DFT results

cubic nickel monoaluminide in Pm-3m, no. 221, nickel vacancy (VNi) / RPBE + defect scattering theory (remark: not checked against measurements) / residual resistivity increase per at.% of defects, dilute limit: 3.89 μΩ cm per at.%